{"formula": "NdRh6Ge4", "sg": "P-6m2", "xc": "TPSS", "remark": "4f levels left out", "theoretical band gap Eg [eV]": 0.00}
{"formula": "Ge2Rh2U", "sg": "No. 139", "case": "uniaxially strained by +2.4% along [100], zero transverse strain", "measured": "unstrained Ge2Rh2U (phase not stated): band gap = 0 eV (a metal, no gap)", "xc": "HSE12s", "theoretical band gap Eg [eV]": 0.00}
{"formula": "Co2FeMnPt8", "sg": "No. 162", "xc": "HISS", "theoretical band gap Eg [eV]": 0.00}
{"formula": "C3CsMnN3", "sg": "No. 225", "case": "uniaxially strained by -2.25% along [111], zero transverse strain", "xc": "WC", "theoretical band gap Eg [eV]": 0.00}
{"formula": "SrSc2S4", "sg": "I422", "xc": "HSE", "theoretical band gap Eg [eV]": 2.81}
{"formula": "BCu6Ti2", "sg": "No. 225", "xc": "r²SCAN", "theoretical band gap Eg [eV]": 0.00}
{"formula": "YRu2Zn3", "sg": "P6/mmm", "xc": "PBEsol+SOC", "theoretical band gap Eg [eV]": 0.00}
{"formula": "CdGeInS4Tl", "sg": "No. 23", "xc": "r²SCAN", "theoretical band gap Eg [eV]": 0.82}
{"formula": "C4H4N6S5", "sg": "No. 14", "xc": "LDA", "theoretical band gap Eg [eV]": 1.03}
{"formula": "HgMgTe4Zn2", "sg": "No. 38", "case": "under biaxial strain of +2% in the (010) plane", "xc": "MN12-SX", "theoretical band gap Eg [eV]": 1.15}
{"formula": "InNV3", "sg": "No. 221", "xc": "MS2", "theoretical band gap Eg [eV]": 0.00}
{"formula": "Cd2Zn2Se3Te", "sg": "C2", "xc": "vdW-DF-cx", "theoretical band gap Eg [eV]": 0.83}